Computed values

Crystal & Space group & Case & Method & Remark & Result \\
\hline
rhombohedral MnPbAg$_2$Cl$_6$ & R$\bar{3}$ & - & r2SCAN meta-GGA & - & average volume per atom 26 Å³/atom \\
rhombohedral Ni$_2$VSi$_3$ & R3m & neutral missing Ni atom (Va$_{\mathrm{Ni}}$) (next to 5 Si and 3 V), 24-atom supercell & r2SCAN meta-GGA & - & density of states N(E) averaged over approximately E$_F$ ± 0.4 eV 0.481 states/eV per atom \\
orthorhombic In$_2$AlPdRh$_2$Zr$_3$ & Amm2 & - & DFT (PBEsol) & - & density of states N(E) averaged over approximately E$_F$ ± 0.4 eV 0.507 states/eV per atom \\
(11$\bar{2}$0)-oriented hexagonal CdBaOPo surface & P6$_3$mc & film 4.5 angstroms in thickness & r2SCAN meta-GGA & - & valence band maximum below the vacuum level 4.7 eV \\
triclinic Ga$_7$As$_5$Sb$_2$ & P1 & neutral O in an interstitial position (O$_{\mathrm{i}}$), 28-atom host supercell, chemical potentials taken from the elemental phases & r²SCAN+D3(BJ)-ATM & - & formation enthalpy -1.1 eV \\
orthorhombic GaCrSe$_3$ & Cmc2$_1$ & 2D slab, layer count 1 & SOGGA & - & max. atomic spin moment m$_s$ 2.960 μB \\
monoclinic InAu$_8$ & C2/m & - & DFT (PBEsol) & - & average volume per atom 17 Å³/atom \\
Pb3Sn2SeTe4 & Imm2 & (100) surface, 8.9 Å film & DFT-LDA & - & valence band maximum below the vacuum level 4.7 eV \\
Li2CuAsS4 & I-42m & Ni substituting for Li, 1 in 8 & DFT (PBEsol) & - & substitution energy E$_{sub}$ 1.8 eV \\
orthorhombic SnGaAuZr & Pmmm & substitutional Tl impurity at the Ga site (TlGa), sublattice concentration 1/8 & DFT (PBEsol) & - & density of states N(E) averaged over approximately E$_F$ ± 0.4 eV 0.436 states/eV per atom \\
(0 1 0)-oriented monoclinic YCaO$_4$ surface & Cm & film 7.5 angstroms in thickness & SOGGA & doubtful: it includes the strain energy of another functional's geometry & surface formation energy 1.0 J/m² \\
(10$\bar{1}$0)-oriented hexagonal GaIrV surface & P$\bar{6}$2m & film 12.4 angstroms in thickness & r2SCAN meta-GGA & - & WF 4.6 eV \\
monoclinic Ge$_2$Si & P2$_1$ & neutral Li in an interstitial position (Li$_{\mathrm{i}}$), 24-atom cell, Si-rich growth conditions & MS2 & doubtful: it includes the strain energy of another functional's geometry & formation enthalpy 0.7 eV \\
WC-type molybdenum mononitride & P$\bar{6}$m2 & substitutional Zn impurity at the Mo site (ZnMo), 5.56% Zn substitution & r2SCAN meta-GGA & - & unit-cell parameter a 2.862 Å; c-axis length 2.839 Å; ⟨d$_{NN}$⟩ (dopant site, 6-fold coordination) 2.236 Å; relative change in volume per atom -0.067 % \\
In6NPAs4 & Pm & - & HISS & - & calculated occupied-unoccupied gap 0.000 eV \\
rhombohedral ZrHfCS & R3m & neutral missing S atom (VS), 28-atom host supercell, chemical potentials taken from the elemental phases & HSE06 hybrid DFT & doubtful: it includes the strain energy of another functional's geometry & formation enthalpy 4.6 eV \\